First-principles data

| Crystal | Symmetry | Case | Method | Result | measured |
|---|---|---|---|---|---|
| LiOH | P4/nmm | +1% biaxial strain in the (001) plane | PBE+D3(BJ) | minimum optical phonon frequency ω_min at the Γ point (imaginary modes negative) 289.3 cm^-1; one-third of the trace of the high-frequency dielectric tensor 2.372; directionally averaged long-wavelength refractive index 1.540; ne − no -0.040 | unstrained LiOH (P4/nmm): refractive index = 1.464 |
| LiCuAl2 | Fm-3m, #225 | - | PET-OMAD-S (machine-learned potential) | minimum optical phonon frequency ω_min at the Γ point (imaginary modes negative) 180.5 cm^-1 | - |